Within r²SCAN+rVV10, C5H11NO5 (Cc) is found to have a mean C Bader volume of 6.8 Å³, a mean H Bader volume of 3.9 Å³, a mean O Bader volume of 17.4 Å³ and a mean N Bader volume of 10.3 Å³.

C3H5N7O7 (Pc) was studied in r²SCAN+rVV10, where its mean C Bader volume equals 8.0 Å³, its mean H Bader volume equals 2.7 Å³, its mean O Bader volume equals 15.0 Å³ and its mean N Bader volume equals 9.4 Å³.

Within r2SCAN, La2Pd4AuZn3 (P-4m2) is found to have a mean La Bader volume of 22.0 Å³, a mean Pd Bader volume of 21.2 Å³, a mean Au Bader volume of 23.1 Å³ and a mean Zn Bader volume of 14.8 Å³.

Within r2SCAN, Mg2Ni3Zn (R-3m) is found to have a mean Mg Bader volume of 5.9 Å³, a mean Ni Bader volume of 17.8 Å³ and a mean Zn Bader volume of 15.7 Å³.

Within r2SCAN, Sc4NiCu2Zn (R-3m) is found to have a mean Sc Bader volume of 11.6 Å³, a mean Ni Bader volume of 23.1 Å³, a mean Cu Bader volume of 21.9 Å³ and a mean Zn Bader volume of 22.5 Å³.

Al (R-3m) was studied in r2SCAN, where its mean Al Bader volume equals 16.0 Å³.

MnPdPtCu (F-43m) was studied in r2SCAN, where its mean Mn Bader volume equals 10.0 Å³, its mean Pd Bader volume equals 16.1 Å³, its mean Pt Bader volume equals 19.2 Å³ and its mean Cu Bader volume equals 10.9 Å³.

perovskite MnVO3 (Pnma) was studied in r²SCAN+U, where its mean Mn Bader volume equals 9.5 Å³, its mean V Bader volume equals 6.8 Å³ and its mean O Bader volume equals 11.2 Å³.